GGA-PBEsol gives MnRhAs(11-20) in P6_3mc (thickness t = 8.1 Å) a theoretical band gap of 0.0 eV.
HSE predicts that HfTiCrSi2 in Cmmm has a theoretical band gap of 0.0 eV.
WC predicts that Zr2AuAl2(1 0 0) in P4/mbm (thickness t = 9.8 Å) has a theoretical band gap of 0.0 eV.
HSE03 gives BaPbHfNbO6 in F-43m a theoretical band gap of 0.0 eV.
vdW-DF-cx predicts that YScCu2 in P4/mmm has a theoretical band gap of 0.0 eV.
HSE06+D3(BJ) gives a sheet of ScHf3Te8 in C2/m (2 layers) a theoretical band gap of 0.0 eV.
HSE predicts that Hf3RhPd2Al3(10-10) in P-62m (thickness t = 12.4 Å) has a theoretical band gap of 0.0 eV.
r²SCAN predicts that MnRhCl6 in C2 has a theoretical band gap of 0.2 eV.